First-principles data

r2SCAN+rVV10 and r2SCAN predicts that ZnSn2Se4 (C2) (remark: signs depend on the cell's orientation) has a d34 of -5.6 pC/N and a d36 of 10.4 pC/N.
r2SCAN gives InGa2N3 (Cc) (remark: signs depend on the cell's orientation) a d31 of 1.1 pC/N, a d32 of 1.0 pC/N, a d33 of -2.3 pC/N and a d35 of -0.4 pC/N.
r2SCAN and HSE06 predicts that Mn(IO3)2 (P2_1) (remark: signs depend on the cell's orientation) has a d34 of 32.0 pC/N and a d36 of -2.6 pC/N.
r2SCAN+U and HSE06 gives CaFe2O(BO3)2 (R32) (remark: signs depend on the cell's orientation) a d11 of -4.5 pC/N and a d14 of 12.0 pC/N.